* low-density a-InGaZnO$_4$ model with ρ = 4.75 g·cm⁻³, In atom (with a share of the trapped electrons; neighbours O at 2.09, 2.15 and 2.18 Å; nearest metal Zn at 2.79 Å; 1.62 Å from the defect) at an O vacancy (charge 0; the missing O was bonded to 1 In, 1 Ga and 1 Zn; nearest metals In at 1.6 Å, Ga at 1.7 Å, Zn at 1.8 Å, In at 3.7 Å and Zn at 4.0 Å): LAK on r²SCAN geometries (remark: such values missed their lab check, which had only other elements; a learned potential made the glass; the sign means little, as η is near 1) ¹¹⁵In nuclear quadrupole coupling constant (C_Q) -355 MHz, EFG asymmetry parameter η 0.96